Task: estimate the r2SCAN with semicore states result for an O atom (bonded to 1 In and 2 Ga at 1.79 to 2.15 Å) in amorphous In-Ga oxide (In:Ga = 1:5) (defect-free, quenched sample 1) (remark: such values missed their lab check; a learned potential made the glass).
Answer: ¹⁷O quadrupole coupling constant (C_Q) 5.45 MHz